Formula & Symmetry & Case & Functional & Volume [Å³ per atom] \\
\hline
GaAlSeS & P3m1 & -2% biaxial strain parallel to (0001) & r²SCAN+D3(BJ) & 22.5 \\
VPdGa & P$\bar{6}$2m & - & MACE-MPA-0 (machine-learned potential) & 14.4 \\
Ba$_{5}$N$_{2}$S$_{2}$ & C2/m & - & SevenNet-0+D3(BJ) (machine-learned potential) & 30.4 \\
Ba$_{3}$SrCu$_{4}$Sb$_{4}$ & C2/m & - & r2SCAN meta-GGA & 28.5 \\
Ag1 O4 Se1 & P$\bar{1}$, #2 & - & OFR2 & 15.0 \\
Mg3Zr2 & R-3m & +1% biaxial strain in the (0001) plane & DFT (PBEsol) & 23.0 \\
Hf$_{3}$NbC$_{4}$ & Cmmm & - & HSE06 hybrid DFT & 12.1 \\
In$_{4}$GaP$_{3}$Bi$_{2}$ & Imm2 & - & DFT (PBEsol) & 28.8 \\
AgPt & P4/mmm & m/n superlattice, m = 3, n = 3 & EAM (force field) & 15.9 \\
NiAl5 & I4/mcm & - & DFT (PBEsol) & 15.5 \\
In$_{3}$Ga$_{3}$Sb$_{2}$As$_{4}$ & Cm & - & HSE06 hybrid DFT & 27.5 \\
HfPtAu$_{2}$ & P4/mmm & - & SevenNet-0 (machine-learned potential) & 17.6 \\